Simulation summary

Within HSE06 hybrid DFT, triclinic Fe$_{4}$O$_{5}$F$_{3}$ (space group No. 2) is found to have a sizes of the largest moments within atomic spheres (Fe) of 4.07 μB and a sizes of the largest moments within atomic spheres (O) of 0.19 μB.

rhombohedral Ni$_{3}$Ga$_{2}$Al$_{2}$ (space group No. 166) was studied in r2SCAN meta-GGA, where its resistivity times mean free path along worst axis equals 11.9 ×10⁻¹⁶ Ω m².

Within r2SCAN with spin–orbit coupling, monoclinic Cd(BF$_{4}$)Br (space group No. 12) is found to have a valence spin splitting of 0.00 meV, a valence spin splitting coefficient α of 0.00 eV Å, a conduction spin splitting of 0.00 meV and a conduction spin splitting coefficient α of 0.00 eV Å.

Within HSE06 hybrid DFT, orthorhombic Sr$_{3}$Fe$_{2}$CmO$_{8}$ (space group No. 38) is found to have a calculated least direct gap of 1.18 eV and a calculated band gap with spin-orbit coupling of 1.00 eV.